monoclinic hafnium oxide, indium atom occupying a hafnium lattice site (In_Hf) / HSE (remark: the host may rearrange around In_Hf(+1)) / magnetic moment (q = +1): 2 μB